DFT results

Q: What does r2SCAN give for an O atom (bonded to 1 In, 1 Ga and 2 Zn; 3.61 Å from the defect) at an O vacancy (charge 0; the missing O was bonded to 1 In and 3 Zn; nearest metals In at 1.6 Å, Zn at 1.8 Å, Zn at 2.2 Å, Zn at 2.6 Å and In at 3.2 Å) in amorphous InGaZnO4 (remark: such values missed their lab check; a learned potential made the glass)?
A: The NQCC C_Q for ¹⁷O is -3.00 MHz and the asymmetry ηQ of the quadrupole coupling tensor is 0.20.

Q: What does HSE06 on r²SCAN geometries give for an O atom (bonded to 1 Ga and 2 Zn; 2.07 Å from the defect) at interstitial H (charge +1; as a hydroxyl; nearest metals Zn at 2.5 Å, Zn at 2.5 Å, In at 2.6 Å, Zn at 2.7 Å and In at 2.7 Å) in amorphous In-Ga-Zn oxide (In:Ga:Zn = 1:1:4) (remark: such values missed their lab check; a learned potential made the glass; includes a lasting rearrangement of the glass)?
A: The NQCC C_Q for ¹⁷O is 4.03 MHz.

Task: estimate the r2SCAN result for an O atom (bonded to 1 In and 2 Ga; 3.40 Å from the defect) at an O vacancy holding two H (charge +2; as one H on metal and a hydroxyl; the missing O was bonded to 1 In and 3 Zn; nearest metals Zn at 2.0 Å, Zn at 2.0 Å, In at 2.1 Å, Zn at 2.4 Å and Zn at 3.6 Å) in amorphous phase of In-Ga-Zn-O with 1:1:2 cation stoichiometry (remark: such values missed their lab check; a learned potential made the glass).
Answer: NQCC C_Q for ¹⁷O 3.99 MHz and asymmetry ηQ of the quadrupole coupling tensor 0.36

Q: What does LAK on r²SCAN geometries give for an O atom (bonded to 1 In, 1 Ga and 2 Zn; 3.30 Å from the defect) at an O vacancy holding one H (charge -1; as H on metal; the missing O was bonded to 1 Ga and 3 Zn; nearest metals Ga at 1.7 Å, Zn at 2.0 Å, Zn at 2.7 Å, Zn at 3.1 Å and Zn at 3.2 Å) in amorphous In-Ga-Zn oxide (In:Ga:Zn = 1:3:6) (remark: such values missed their lab check; a learned potential made the glass; it may ionize in a larger cell; metals trap two of the electrons, and in HSE06 such forms are almost never as stable as charge +1)?
A: The NQCC C_Q for ¹⁷O is -2.83 MHz.

Task: estimate the LAK on r²SCAN geometries result for an O atom (bonded to 2 Ga and 1 Zn; 2.53 Å from the defect) at an O vacancy holding one H (charge -1; as H on metal; the missing O was bonded to 3 Ga; nearest metals Ga at 1.6 Å, Ga at 1.8 Å, Ga at 2.1 Å, Ga at 3.4 Å and Ga at 3.6 Å) in amorphous phase of In-Ga-Zn-O with 1:3:2 cation stoichiometry (remark: such values missed their lab check; a learned potential made the glass; metals trap two of the electrons, and in HSE06 such forms are almost never as stable as charge +1).
Answer: NQCC C_Q for ¹⁷O 5.88 MHz

Q: What does HSE06 on r²SCAN geometries give for an O atom (bonded to 3 Ga; 3.01 Å from the defect) at an O vacancy holding one H (charge -1; as H on metal; the missing O was bonded to 3 Ga; nearest metals Ga at 1.5 Å, Ga at 1.7 Å, Ga at 1.9 Å, Ga at 3.3 Å and Ga at 3.5 Å) in amorphous Ga-Zn mixed oxide with a molar Ga-to-Zn ratio of 5:1 (remark: such values missed their lab check; a learned potential made the glass; metals trap two of the electrons, and in HSE06 such forms are almost never as stable as charge +1)?
A: The NQCC C_Q for ¹⁷O is 5.71 MHz.

Q: What does r2SCAN give for an O atom (bonded to 3 In and 1 Ga; 3.26 Å from the defect) at interstitial H (charge -1; as a hydroxyl; nearest metals Zn at 2.3 Å, In at 2.6 Å, In at 2.7 Å, In at 3.0 Å and In at 3.0 Å) in amorphous phase of In-Ga-Zn-O with 2:1:1 cation stoichiometry (remark: such values missed their lab check; a learned potential made the glass; it may ionize in a larger cell; metals trap two of the electrons, and in HSE06 such forms are almost never as stable as charge +1)?
A: The NQCC C_Q for ¹⁷O is -3.32 MHz and the asymmetry ηQ of the quadrupole coupling tensor is 0.48.

Q: What does LAK on r²SCAN geometries give for an O atom (bonded to 3 In and 1 Zn at 2.09 to 2.36 Å) in amorphous phase of In-Ga-Zn-O with 3:1:2 cation stoichiometry (quenched structure 4, no defects) (remark: such values missed their lab check; a learned potential made the glass)?
A: The NQCC C_Q for ¹⁷O is 3.35 MHz.

Task: estimate the LAK on r²SCAN geometries result for an O atom (bonded to 3 In and 1 Zn at 1.96 to 2.54 Å) in amorphous In-Zn mixed oxide with a molar In-to-Zn ratio of 1:1 (quenched structure 1, no defects) (remark: such values missed their lab check; a learned potential made the glass).
Answer: NQCC C_Q for ¹⁷O 2.67 MHz

Q: What does r2SCAN give for an O atom (bonded to 1 In and 3 Zn; 2.47 Å from the defect) at interstitial H (charge -1; as H on metal; nearest metals Zn at 1.6 Å, Zn at 1.8 Å, Zn at 1.8 Å, Zn at 2.5 Å and Zn at 3.3 Å) in amorphous In-Zn mixed oxide with a molar In-to-Zn ratio of 1:3 (remark: such values missed their lab check; a learned potential made the glass; usually not the lowest form at this charge)?
A: The NQCC C_Q for ¹⁷O is 1.74 MHz and the asymmetry ηQ of the quadrupole coupling tensor is 0.71.